At the r2SCAN on r2SCAN+rVV10 geometries level, a surface Hf atom (bonded to 3 O and 4 F, and to F of the adsorbate; 2.2 Å below the adsorbate-free surface's top heavy atom) beside intact adsorbed hexafluorobutadiene on F-terminated m-HfO2(-111) (18.3 F nm⁻²) (coverage 0.76 per nm²) (remark: the surface is metastable, as it has a lower form) shows a ground-state Bader charge of Hf of 2.71 e.